Calculated properties

With HSE, we obtain for the C interstitial near the SiO₂/4H-SiC(11-20) interface (2.5 Å from interface 2 in the amorphous SiO₂ layer, with 2 O and 1 Si nearest neighbors at charge +2 versus 2 O and 1 Si at charge -2) (remark: one site in one model; includes a wider rearrangement of the stack; the defect moves or rebonds away from this site; this method missed its lab check) a thermodynamic charge-state transition energy (+1/0) measured from the valence band top of 4H-SiC of 0.89 eV, a +1/0 defect level measured down from the conduction-band bottom of 4H-SiC of 2.24 eV, an E(+1/0) − EV, with EV of amorphous SiO₂ of 3.05 eV and a CTL (+1/0) depth below the a-SiO₂ CBM of 4.42 eV.